First-principles data

When a neutral N vacancy (next to 3 Sc and 1 Sn) in Sc2ZnSnN4 (space group Pm) (32-atom cell) is calculated with PBE0 (remark: doubtful), the calculated maximum bandgap in the neighbourhood of the Fermi energy is 1.371 eV.